First-principles data

Within MACE-MPA-0+D3(BJ) (machine-learned potential), monoclinic CdHgZn2Se2S2 [Pm, No. 6] is found to have a polycrystalline shear modulus in the Voigt-Reuss-Hill approximation of 18.13 GPa, a Hill-averaged Young's modulus of 49.31 GPa, a maximum zone-centre vibrational frequency of the computational cell of 294.6 cm⁻¹ and an E_mix (ref. CdHgZn2S4 and CdHgZn2Se4, both Pm) of 5.309 meV per atom.

InGaP2 [P3m1] was studied in HSE06@PBE, where its calculated bandgap energy equals 1.2 eV. Measurements on Ga0.5In0.5P (alloy, F-43m) find a band gap of 1.9 eV (298 K, direct, random alloy (disordered Ga/In)).

Within AM05, a neutral missing Ge atom (v_Ge) (next to 2 Ge, 3 Si and 5 W) in orthorhombic WGeSi [Fmm2, No. 42] (27-atom supercell) is found to have a density of electronic states g(E) within roughly 0.4 eV on either side of the Fermi level of 0.356 states/eV per atom.

A slab cut parallel to the (10-10) plane of ZnTe (≈11-Å-thick layer) was studied in WC, where its electron affinity χ equals 3.5 eV.

a tetragonal MgHg2Te3(100) slab [I-4m2, No. 119] (9.2 Å thick layer) was studied in HSE06@PBE, where its electron affinity χ equals 3.9 eV.

VMo3Te5S3 [Pm] was studied in r2SCAN+D3(BJ), where its formation energy from the elements equals -0.5 eV atom⁻¹.

tetragonal AgCuZn2 [P4/mmm, No. 123] was studied in PBE, where its density of electronic states g(E) within roughly 0.2 eV on either side of the Fermi level equals 0.255 states/eV per atom and its ⟨vF⟩ equals 11.96 10⁵ m/s.

The (100) surface of TiVO4 [P-421m] (4.6 Å film) was studied in PET-OMat-S (machine-learned potential), where its surface energy γ equals 0.7 J m-2.